{"formula": "CsAuH3 (100) surface", "sg": "I4/mmm", "case": "6.2 Å film", "xc": "HSEsol", "valence band maximum below the vacuum level [eV]": 6.01}
{"formula": "Rb2ZrCl2I4 (001) surface", "sg": "C2/m", "case": "19.2 Å film", "xc": "HSE06", "valence band maximum below the vacuum level [eV]": 6.25}
{"formula": "ZnAl4As4Se", "sg": "R3m", "case": "(11-20) surface, 6.0 Å film", "xc": "r²SCAN", "valence band maximum below the vacuum level [eV]": 5.54}
{"formula": "K2CdSbH (100) surface", "sg": "P21/m", "case": "14.1 Å film", "xc": "LAK", "valence band maximum below the vacuum level [eV]": 2.03}
{"formula": "ordered Mg0.25Hg0.75Se0.25Te0.75 (11-20) surface", "sg": "R3m", "case": "11.3 Å film", "xc": "HISS", "valence band maximum below the vacuum level [eV]": 5.85}
{"formula": "SiS2 (010) surface", "sg": "Pna21", "case": "11.6 Å film", "xc": "HSE06", "valence band maximum below the vacuum level [eV]": 7.48}
{"formula": "ordered Cd0.25Hg0.75Se0.5Te0.5 (11-20) surface", "sg": "R3m", "case": "4.5 Å film", "xc": "HSE12", "valence band maximum below the vacuum level [eV]": 5.87}
{"formula": "MgBeSe2 (010) surface", "sg": "Cm", "case": "7.7 Å film", "xc": "HISS", "valence band maximum below the vacuum level [eV]": 7.01}
{"formula": "Li2PbGeSe4 (100) surface", "sg": "I-42m", "case": "10.3 Å film", "xc": "optB86b-vdW", "valence band maximum below the vacuum level [eV]": 5.95}
{"formula": "Mg2Pb2SnS5 (11-20) surface", "sg": "R-3m", "case": "3.9 Å film", "xc": "r²SCAN", "valence band maximum below the vacuum level [eV]": 5.41}
{"formula": "SrMgZn2F8 (010) surface", "sg": "Cmmm", "case": "10.6 Å film", "xc": "HSEsol", "valence band maximum below the vacuum level [eV]": 9.09}
{"formula": "14H-PbI2", "case": "sheet, 2 layers", "xc": "r2SCAN+rVV10", "valence band maximum below the vacuum level [eV]": 6.56}